* BeHgS2 (space group Cm, #8), +1.5% biaxial strain in the (001) plane: PBEsol (remark: without LO-TO splitting) highest zone-center phonon frequency 545 cm⁻¹